Simulation summary

With harmonic transition-state theory on r2SCAN+rVV10//rev-vdW-DF2, we obtain for the reaction CH3NC(CH3)O* + O* → CH3C(O)NCH2* + OH* on Ni(111) (remark: the same calculation in rev-vdW-DF2 missed its lab check on barriers; the program warned about an electronic state) a log10 k_fwd (s⁻¹ per site, unit coverages) at 200 °C of 0.1, a log10 k_fwd (s⁻¹ per site, unit coverages) at 300 °C of 2.2, a log10 k_fwd (s⁻¹ per site, unit coverages) at 400 °C of 3.8 and a log10 of the backward rate constant in site⁻¹ s⁻¹ at 300 °C and unit coverages of 2.2.
With harmonic transition-state theory on optB88-vdW//rev-vdW-DF2, we obtain for the decomposition of surface-bound HCOOH to surface-bound COOH and H on Mo(110) with 1.7 coadsorbed C6H6 per nm² (1.75 nm² cell) (remark: the same calculation in rev-vdW-DF2 missed its lab check on clean surfaces' barriers; the barrier may be too high, as the path starts above the reactants' lowest state) a log10 of the rate constant of the forward reaction in s⁻¹ at 200 °C of 10.3, a log10 of the rate constant of the forward reaction in s⁻¹ at 300 °C of 10.9, a log10 of the rate constant of the forward reaction in s⁻¹ at 400 °C of 11.3 and a log10 of the backward rate constant in site⁻¹ s⁻¹ at 300 °C and unit coverages of 5.4.